Calculated properties

r²SCAN+SOC + Boltzmann transport with a constant mean free path gives ZrAl3-type Pd$_3$Tl (at the r2SCAN equilibrium geometry) (remark: not checked against measurements) a transverse orbital magnetoresistance Δρ/ρ at Bλ = 100 T nm (averaged over three axes) of 3.1 %, a transverse orbital magnetoresistance Δρ/ρ at Bλ = 1000 T nm (averaged over three axes) of 97 %, an orbital magnetoresistance with field parallel to current (average of three axes, B times mean free path = 100 T nm) of 2.2 % and an orbital magnetoresistance with field parallel to current (average of three axes, B times mean free path = 1000 T nm) of 65 %. ωB97M-V/SMD//B3LYP-D4 with 12 explicit outer waters predicts that the aqueous equilibrium [In(C2O4)2(H2O)2]⁻ + C2O4²⁻ ⇌ [In(C2O4)3]³⁻ + 2 H2O (ligand, in any protonation state: oxalate) (remark: this method missed its lab check; the method's mean absolute error on like measurements is 1.8 log units) has a common logarithm of the equilibrium binding constant at 25 °C of 2.5 and a ΔG° of reaction at 25 °C of -14.3 kJ/mol. CCSD(T)//ωB97X-D3(BJ) predicts that the vapor-phase ligand metathesis of BBr$_3$ with BH$_3$ giving BHBr$_2$ and BH$_2$Br (remark: not checked against measurements; its basis overbinds saddles with such heavy atoms, so the barrier is probably too low) has a ΔH$_{TS}$ (298 K, singlet, step 2 of 2, vs. separated reactants) of -23.0 kJ/mol. HSE06 predicts that an As dangling bond (backed by one As, one Ga and one In) with O in place of the As near the interface of Al2O3 on As-terminated In0.5Ga0.5As(001) (interface 1 (Al$_2$O$_3$ on the upper As-terminated In$_{0.5}$Ga$_{0.5}$As(001) face), 0.9 Å into the In$_{0.5}$Ga$_{0.5}$As) (remark: one site in one model) has a net spin magnetic moment in charge state -2 of 0.00 μB, a d(O–Ga), shortest bond of the O atom, q = -2 of 1.817 Å and an IAO partial charge on O (charge state -2) of -0.84 e. rev-vdW-DF2 on r²SCAN+rVV10 geometries predicts that the reaction Si-OH + HF → Si-F + H2O of one molecule with one Si-OH bond in a-SiO$_2$ with OH:Si = 1:6 (Si$_{36}$O$_{75}$H$_6$ cell) (at one 1.6 Å bond selected for low product energy, attacked Si coordinated by 4 O, leaving O by 1 H and 1 Si, Si–O–H angle 118°) (remark: the same calculation in r2SCAN+rVV10 missed its lab check on reaction energies; the glass is a bond-switching model) has an E$_{products}$ − E$_{reactants}$ (free molecule and empty glass as reactants, byproduct removed to the gas phase) of -0.34 eV. HSE06 ΔSCF on r²SCAN geometries predicts that a substitutional Ge impurity at the Al site (GeAl) in alpha-Al$_2$O$_3$ (charge -1, atom: Ge with 6 O at 2.07 to 2.30 Å, part of the defect) (remark: such values missed their lab check) has a Ge 2p binding energy minus that of germanium substituting for aluminum in charge state +1 of -3.00 eV. r²SCAN on r²SCAN+rVV10 geometries gives a free-standing (11-20) film of 10 cation layers cut from wurtzite (P63mc) GaN (at +2% biaxial strain, bare) (remark: not checked against measurements) an E$_{surf}$ (mean of both faces, relative to the equally strained crystal) of 1.84 J/m2, an energy relative to the bulk wurtzite (P63mc) phase without strain of 361.8 meV per cation, an energy of the equally strained crystal that it was cut from relative to the bulk wurtzite (P63mc) phase without strain of 18.9 meV per cation and an absolute electrostatic potential energy difference between the vacuum regions on either side of the slab of 0.00 eV. r²SCAN+rVV10 gives polar orthorhombic (Pca21) HfO$_2$ with In on 12.5% of the cation sites and compensating vacancies on 3.12% of the O sites (fully relaxed at zero stress, one Hf$_{28}$In$_4$O$_{62}$ special quasirandom structure, uniform switching path that exchanges the polar and spacer layers) a V‡ per cation site of 33.43 Å^3 and a theoretical band gap (at the transition state) of 4.21 eV.